DFT results

r²SCAN gives CsIn(HPO4)2 (space group P-1) a Pugh ratio (K/G) of 1.98, a speed of longitudinal sound waves of 4.66 km s⁻¹, a shear-wave speed cs of 2.56 km s⁻¹, an average speed of sound of 2.86 km s⁻¹, a Debye temperature θD of 360 K and a κph,min of 0.98 W m-1 K-1.